## cubic InAl3As4 (P-43m), Ir_Al, alloy with an ordered atomic arrangement
DD-RSH-CAM results
d_min(Ir–As), q = -1: 2.40 Å
Ir displacement from the ideal lattice site, charge state -1: 0.20 Å
d_min(Ir–As), q = -2: 2.42 Å
Ir displacement from the ideal lattice site, charge state -2: 0.17 Å

## α-As2Se3, Ir_As, 4e Wyckoff site, 3 Se neighbours, mean distance 2.43 Å
DD-RSH-CAM results
d_min(Ir–As), q = -2: 2.44 Å
Ir displacement from the ideal lattice site, charge state -2: 1.29 Å
d_min(Ir–As), q = -3: 2.40 Å
Ir displacement from the ideal lattice site, charge state -3: 1.31 Å